First-principles data

1. antipolar Pbca-ZrO2 with 6.25% of the host cations replaced by lutetium and 1.56% of the oxygen sites left vacant to compensate, film constrained in plane to the (001) net of the polar phase, biaxially strained by -2%, own lowest-energy orientation, alloy modeled by one Zr30Lu2O63 SQS: r²SCAN (remark: not checked against measurements) total energy relative to the ferroelectric orthorhombic (Pca2_1) film -36.0 meV per formula unit